DFT results

| crystal | case | functional | remark | peak cross-section of the O K-edge absorption (1st of 4 peaks) [Mb] | peak cross-section of the O K-edge absorption (2nd of 4 peaks) [Mb] | peak cross-section of the O K-edge absorption (3rd of 4 peaks) [Mb] | peak cross-section of the O K-edge absorption (4th of 4 peaks) [Mb] |
|---|---|---|---|---|---|---|---|
| a-InGaZnO4 cooled at a rate of 270 × 10¹² K/s | O atom (neighbours Zn at 1.88 Å (which has 4 O), In at 2.15 Å (5 O), In at 2.21 Å (6 O), In at 2.49 Å (6 O)), non-defective cell, melt-quench realization 4, spectrum broadened by 1 eV, photon energies calibrated using the experimental ZnO peak | r²SCAN with half a core hole | not checked against measurements; a learned potential made the glass | 0.98 | 1.06 | 0.87 | 0.47 |